Calculated properties

LDA predicts that BaSi2 [P63/mmc] (on the lattice of SrSi2) has a density of states within about 0.4 eV of the Fermi level of 0.383 states/eV per atom. PBEsol predicts that PtAuCuIn [F222, #22] has a density of states within about 0.4 eV of the Fermi level of 0.310 states/eV per atom. r²SCAN gives Zr4Ta4Ag3Au [I4mm, #107] a density of states within about 0.4 eV of the Fermi level of 0.812 states/eV per atom, a highest zone-centre vibration of the computed cell of 195.3 cm⁻¹ and an energy of mixing from ZrTaAg and ZrTaAu in the P4/nmm structure of -4.224 meV/atom. r²SCAN+SOC predicts that ZnSi [Pnma, #62] (with the lattice vectors of MgSi) has a density of states within about 0.4 eV of the Fermi level of 0.260 states/eV per atom. mBEEF gives RuCo2NiSi8 [P4/mmm, #123] (ε_biax = +3% in the (001) plane) a density of states within about 0.4 eV of the Fermi level of 0.364 states/eV per atom. LDA gives Sr6Ir3Zn2Cd [Cm, #8] a density of states within about 0.4 eV of the Fermi level of 0.548 states/eV per atom and an energy of mixing from Sr2IrZn and Sr2IrCd in the R3m structure of 0.417 meV/atom. HSE06+D3(BJ) gives AsP [P-3m1, #164] (remark: doubtful: it relaxed to a cell whose proportions differ from the given one's by over 8%) a density of states within about 0.4 eV of the Fermi level of 0.128 states/eV per atom. SCAN gives ordered PtGe0.5Si0.5 [Pmn21, #31] (with the lattice vectors of Ni2GeSi) a density of states within about 0.4 eV of the Fermi level of 0.189 states/eV per atom. AM05 predicts that L12 NbIr3 has a density of states within about 0.4 eV of the Fermi level of 0.427 states/eV per atom. PBEsol+SOC gives Co4Ni2Al5In [I4/mmm, #139] a density of states within about 0.4 eV of the Fermi level of 0.574 states/eV per atom. LDA (VWN) gives Nb2Ir3Pt3 [Fmmm] a density of states within about 0.4 eV of the Fermi level of 0.605 states/eV per atom. r²SCAN+D3(BJ)+SOC predicts that Hf3Sn [Pm-3n] has a density of states within about 0.4 eV of the Fermi level of 1.043 states/eV per atom.